[r2SCAN+rVV10] Cl adsorbed on clean Ag(100), coverage 0.8 nm⁻², 1.33 nm² slab cell (remark: from a provisional projection): baseline mean ICOHP per surviving Ag–Ag back bond, prior to modification, surface Ag that goes on to bond 1 added Cl = -0.65 eV, mean ICOHP of the intact Ag–Ag back bonds after modification, for surface Ag bonded to 1 added Cl = -0.61 eV